| crystal | symmetry | system | method | result |
|---|---|---|---|---|
| cubic CuMn3Te4 | P-43m | double counting: fixed, bands: r2scan, kelvin: 600, wavelength: 5000 | r2SCAN+DMFT at 600 K with no U on the anions and a fixed double counting | band gap in the paramagnetic state (DMFT optics) 0.0 eV; DMFT reflectance at 5000 nm 71 %; DMFT-calculated linear absorption coefficient for 5000 nm light 14.4 per μm; DMFT optical spectral weight below 0.5 eV relative to band theory 48 %; flat-surface solar absorptivity calculated by DMFT 66 %; daylight transmittance of a 10 nm film of the metal from dynamical mean-field theory 50 % |
| monoclinic LaSmGd2Cu2TiO10 | P2_1 | - | r2SCAN+U | crystal density 7.34 g/cc; energy above the lowest-energy combination of other phases 17 meV per atom |
| cubic rubidium perrhenate | F-43m | - | PBE0 | volume 24.6 Å³/atom |
| tetragonal AgCuAl2Se4 | I-42m | - | HSE06 | volume 23.3 Å³/atom |